First-principles data

compound	space group	case	method	remark	V/N [A^3/atom]
Ba2MnNiAs2N	P1	spins 120° spiral	r²SCAN	doubtful	22